TiMoN2 (P3m1) | revPBE | density of states within about 0.4 eV of the Fermi level: 0.508 states/eV per atom | largest spin moment on one atom: 0.004 μB